First-principles data

Compound; Case; Theory; Remark; Layer-averaged reaction energy per molecule [eV]
a-HfO₂ with an OH site density of 6.7 sites/nm²; full inhibitor layer of (dimethylamino)dimethyl(3,3,3-trifluoropropyl)silane (bound by SiMe2(C2H4CF3)(NMe2) + H* → SiC5H10F3* + C2H7N), surface cell area 1.19 nm², 1.7 molecules nm⁻²; HSE06-D3(BJ)//r2SCAN+rVV10; "r2SCAN+rVV10 missed its lab check on layers' densities and losses; one patch of a glass that a learned potential made"; -1.36